Calculated properties

formula & system & method & remark & electrostatic potential step at 2 V/nm [mV] \\
\hline
a 3-layer stack of BN in Ab Ca Ab stacking & sites lettered from the bottom, anions in capitals, in an applied vertical field D/ε0, positive upward, atoms held fixed, steps are vacuum above minus below, without the applied field's own drop & r2SCAN+rVV10 & not checked against measurements & 1235.0 \\
a 4-layer stack of H-MoTe2 in AbA BcB CaC AbA stacking & sites lettered from the bottom, anions in capitals, in an applied vertical field D/ε0, positive upward, atoms held fixed, steps are vacuum above minus below, without the applied field's own drop & rev-vdW-DF2 & not checked against measurements & 4943.3 \\
3-monolayer MoS2 film with AbA–BcB–CaC stacking order & stacking listed bottom to top, anions in uppercase, under an out-of-plane electric field D/ε0, positive pointing up, fixed atomic positions, step = top minus bottom vacuum potential, excluding the drop of the applied field itself & rev-vdW-DF2 & not checked against measurements & 3009.1 \\
a 4-layer stack of InSe in AbbA BccB CaaC AbbA stacking & sites lettered from the bottom, anions in capitals, in an applied vertical field D/ε0, positive upward, atoms held fixed, steps are vacuum above minus below, without the applied field's own drop & LDA & not checked against measurements & 5834.1 \\